With PET-OMAD-S (machine-learned potential), we obtain for PbSnMg2S2Se2 (space group Cm, monoclinic) (-2% uniaxial strain along [001]) an atomic volume of 22.3 Å³/atom.
With HSE, we obtain for ZnAu2InBa (space group I-4m2, tetragonal) a calculated electronic band gap of 0.00 eV.
With GGA-PBEsol, we obtain for Ir3WTi4 (space group I4/mmm, tetragonal) an atomic volume of 14.7 Å³/atom.
With r²SCAN+rVV10+SOC, we obtain for Hg2GeSiAs4 (space group I-4) (remark: doubtful: the gap is so narrow that the bands may be crossed or inverted) a calculated Eg^dir of 0.045 eV.